First-principles data

Si₂Ge₃C (space group Imm2) by r²SCAN => B0 103 GPa
Cu₂Y₂Zn₂As₃P (space group Cm), under biaxial strain of -1% in the (001) plane by r²SCAN => lowest zone-center optical phonon frequency (negative if imaginary) 69.71 cm-1
SnMgP₂O₈ (space group C2/m), ε_biax = -1.5% in the (100) plane, all other strains zero by PBEsol => low-frequency dielectric constant 7.9
Mg₃Ge₂ZnO₆ (space group Pm) by r²SCAN+rVV10 (remark: without LO-TO splitting) => highest optical phonon frequency at Γ 659 cm-1
W2GaC (space group R3m) by HISS => lowest zone-center optical phonon frequency (negative if imaginary) 112.2 cm-1
Au₂GeSe₃ (space group Imm2) by r²SCAN+SOC => electronic DOS in a window of about ±0.2 eV centered on the Fermi energy 0.266 states/eV per atom
Be₂C₃ (space group Pnnm), +2.4% uniaxial strain parallel to [010] by r²SCAN => low-frequency dielectric constant 13.7
BaSr2CaSe4 (space group P2/m) by PET-MAD-S 1.6+D3(BJ) (machine-learned potential) => lowest zone-center optical phonon frequency (negative if imaginary) 65.78 cm-1, κl,avg (300 K) 4.862 W/m-K, direction-averaged lattice contribution to the thermal conductivity at 300 K with every element isotopically pure 4.945 W/m-K
InB₄P₄Sb (space group Imm2) by r²SCAN => cell volume per atom 15.2 Å³/atom
SnSTe (space group P63mc) by rVV10 => lowest zone-center optical phonon frequency (negative if imaginary) 25.07 cm-1
MgInZr8Ag2 (space group I4/mmm), on the lattice of MgInZr8Cu2 by r²SCAN => lowest zone-center optical phonon frequency (negative if imaginary) 82.22 cm-1
Cs₆OTe₂ (space group Fm3̄m) by r²SCAN => average electron effective mass 0.36 m_0